| Formula | Space group | System | Theory | Remark | Result |
|---|---|---|---|---|---|
| Os | P63/mmc | free-standing 1.08 nm thick (0001) film, 5 atomic layers, with 7.7 Cl atoms/nm² adsorbed in an ordered layer on the top face, 300 K, current along [11-20], by projection on atomic spheres | DFT (r2SCAN) | the adsorbed atoms are so close that they probably repel and overlap | ballistic conductance fraction on the Cl adatoms 2.2 %; relative contribution of atomic layer 1 from the top to the ballistic conductance 23.6 %; relative contribution of atomic layer 2 from the top to the ballistic conductance 15.2 %; relative contribution of atomic layer 3 from the top to the ballistic conductance 16.3 %; relative contribution of atomic layer 4 from the top to the ballistic conductance 17.4 %; relative contribution of atomic layer 5 from the top to the ballistic conductance 25.3 % |
| Al$_3$Ni$_2$ | P$\bar{3}$m1 | unsupported Ø 1.06 nm nanowire with [0001] axial orientation, made, 32 atoms per repeat, as Al19Ni13, 300 K, current along the wire, by projection on atomic spheres | DFT (r2SCAN) | - | ballistic conductance fraction at undercoordinated sites 70.0 % |
| Ta$_2$Si | I4/mcm | freestanding 1.6-nm-thick (110)-oriented thin film, 15 atomic layers, both faces Ta-terminated and cut 0.75 Å above the next Si layer, 300 K, current along [1-1-1], by projection on atomic spheres | DFT (r2SCAN) | - | relative contribution of atomic layer 7 from the top (tantalum) to the ballistic conductance 7.0 %; relative contribution of atomic layer 8 from the top (tantalum) to the ballistic conductance 13.3 %; relative contribution of atomic layer 9 from the top (tantalum) to the ballistic conductance 7.0 %; relative contribution of atomic layer 10 from the top (silicon) to the ballistic conductance 0.8 %; relative contribution of atomic layer 11 from the top (tantalum) to the ballistic conductance 5.9 %; relative contribution of atomic layer 12 from the top (tantalum) to the ballistic conductance 11.9 % |
| TiSi$_2$ | Fddd | unsupported Ø 1.57 nm nanowire with [100] axial orientation, made, with a the shortest axis and c the longest, 66 atoms per repeat, as Ti22Si44, 300 K, current along the wire, by projection on atomic spheres | DFT (r2SCAN) | partly reconstructed from the ideal cut | ballistic conductance fraction at undercoordinated sites 63.0 % |
| Al$_3$Pt$_2$ | P$\bar{3}$m1 | freestanding 0.63-nm-thick (01$\bar{1}$2)-oriented thin film, 9 atomic layers, 300 K, current along [2-1-10], by projection on atomic spheres | DFT (r2SCAN) | - | relative contribution of atomic layer 1 from the top (aluminum) to the ballistic conductance 2.6 %; fraction of the ballistic conductance carried by layer 2 from the top (Al/Pt) 29.6 %; relative contribution of atomic layer 3 from the top (aluminum) to the ballistic conductance 3.2 %; relative contribution of atomic layer 4 from the top (aluminum) to the ballistic conductance 1.8 %; fraction of the ballistic conductance carried by layer 5 from the top (Al/Pt) 25.5 % |
| TiN | Fm$\bar{3}$m | freestanding 1.06-nm-thick (100)-oriented thin film, 5 atomic layers, with 5.6 H atoms/nm² adsorbed in an ordered layer on the top face, 300 K, current along [011], by projection on atomic spheres | DFT (r2SCAN) | the adsorbed layer is unstable against desorbing as molecules | ballistic conductance fraction on the H adatoms 0.0 %; fraction of the ballistic conductance carried by layer 1 from the top (Ti/N) 14.8 %; fraction of the ballistic conductance carried by layer 2 from the top (Ti/N) 19.9 %; fraction of the ballistic conductance carried by layer 3 from the top (Ti/N) 20.9 %; fraction of the ballistic conductance carried by layer 4 from the top (Ti/N) 23.6 %; fraction of the ballistic conductance carried by layer 5 from the top (Ti/N) 20.8 % |